First-principles data

The V_{O}[0] defect (site 3 of 4) in CuZn₂P₂O₈ (P1̄) (calculated in a cell of 26 atoms) was studied in DD-RSH-CAM, where its calculated E_LUMO − E_HOMO equals 5.574 eV, its M_tot per cell equals 2 μB and its maximum local spin moment equals 0.893 μB.

The Cl_{Se} defect (site 2 of 3) in HfZrSSe₃ (P2/m) (substitution level 1/12) was studied in DD-r2SCANH, where its calculated E_LUMO − E_HOMO equals 0.000 eV.

The Ruᵢ[0] defect in Ba₂RuN₂ (I4/mmm) (calculated in a cell of 25 atoms) was studied in vdW-DF-cx (remark: doubtful: the moment doesn't fit the electron count, so bands are partly filled on this k-mesh), where its calculated E_LUMO − E_HOMO equals 0.000 eV.

Within rMS-RPBEl, Pb substituting for Ga (site 2 of 2) in GaAlB2N4 (P3m1) (25% Pb) is found to have a calculated E_LUMO − E_HOMO of 0.000 eV.

Within DFT (PBEsol), the Bi_{Sb} defect in U₃Pd₃Sb₄ (I4̄3d) (substitution level 1/16) is found to have a calculated E_LUMO − E_HOMO of 0.000 eV.

Within DD-RSH-CAM, the Si_{O} defect in tetragonal barium peroxide (I4/mmm) (substitution level 1/16) is found to have a calculated E_LUMO − E_HOMO of 2.866 eV, a M_tot per cell of 2 μB and a maximum local spin moment of 0.181 μB.

Ga₅AlAs₃Sb₃ (Cm) was studied in DFT (LDA), where its calculated E_LUMO − E_HOMO equals 0.082 eV.

Within DFT (r2SCAN), Ge₅C (P3̄m1) is found to have a calculated E_LUMO − E_HOMO of 0.000 eV.

Within hybrid DFT (HSE06), Nb₂Ga₃Al₃ (P4̄m2) is found to have a calculated E_LUMO − E_HOMO of 0.000 eV.

Mg substituting for Sn in chalcopyrite ZnSnAs2 (I-42d) (1 in 8) was studied in DFT (LDA), where its calculated E_LUMO − E_HOMO equals 0.000 eV.

Sb substituting for Ge in Y8CGe3Te4 (R-3m) (1 in 6) was studied in DFT (LDA), where its calculated E_LUMO − E_HOMO equals 0.000 eV.

A neutral O vacancy (site 1 of 3) in Na4FeO3 (Cc) (32-atom cell) was studied in optPBE-vdW (remark: doubtful: the moment doesn't fit the electron count, so bands are partly filled on this k-mesh), where its calculated E_LUMO − E_HOMO equals 0.000 eV.

Within r2SCAN+D3(BJ)-ATM, a neutral O vacancy (site 4 of 4) in ZnV2O4 (R3m) (28-atom cell) is found to have a calculated E_LUMO − E_HOMO of 0.000 eV.

Within DD-r2SCANH, Si substituting for N (site 4 of 5) in ScAl4N5 (Cm) (1 in 15) is found to have a calculated E_LUMO − E_HOMO of 1.984 eV, a M_tot per cell of 1 μB and a maximum local spin moment of 0.281 μB.

Within r2SCANh, the Sᵢ[0] defect in La₃CrAlS₇ (P6₃) (calculated in a cell of 24 atoms) (remark: doubtful: the cells may differ in a second way, such as a distortion that only some of them made, so their differences needn't come from the stated change) is found to have a calculated E_LUMO − E_HOMO of 1.390 eV.

The Br_{S} defect (site 4 of 4) in ZrSn₃S₈ (P3̄m1) (substitution level 1/24) was studied in HSE06+D3(BJ), where its calculated E_LUMO − E_HOMO equals 0.000 eV.

The Pt_{Sn} defect in SnSb₂Te₄ (R3̄m) (substitution level 1/4) was studied in HSEsol (remark: doubtful: a hybrid seldom loses a moment, so this one has probably kept a false state from its start), where its calculated E_LUMO − E_HOMO equals 0.000 eV, its M_tot per cell equals 0.001 μB and its maximum local spin moment equals 0.001 μB.

Within DFT (LDA), the Si_{P} defect in MgCuP (P4/nmm) (12.5% Si doping) is found to have a calculated E_LUMO − E_HOMO of 0.000 eV.

The Zn_{Ag} defect in AgCuCdGeSe₄ (I4̄) (substitution level 1/4) was studied in hybrid DFT (HSE06), where its calculated E_LUMO − E_HOMO equals 0.000 eV.

The Ag_{Zn} defect (site 3 of 6) in MgZn₆O₇ (Cm) (substitution level 1/18) was studied in hybrid DFT (HSE06), where its calculated E_LUMO − E_HOMO equals 1.185 eV, its M_tot per cell equals 1 μB and its maximum local spin moment equals 0.411 μB.

Within hybrid DFT (HSE06), H substituting for O in GeO (Pca21) (1 in 16) is found to have a calculated E_LUMO − E_HOMO of 1.032 eV, a M_tot per cell of 1 μB and a maximum local spin moment of 0.123 μB.

Within rVV10, HfSnTe4 (Cmc21) is found to have a calculated E_LUMO − E_HOMO of 0.113 eV.

Within rev-vdW-DF2, LuIn₁₇As₁₈ (R3m) is found to have a calculated E_LUMO − E_HOMO of 0.000 eV.

Within hybrid DFT (HSE06), the Sb_{Ga}[0] defect (next to 2 As and 2 Sb) in Ga₄AsSb₃ (P4̄m2) (calculated in a cell of 32 atoms) is found to have a calculated E_LUMO − E_HOMO of 0.000 eV.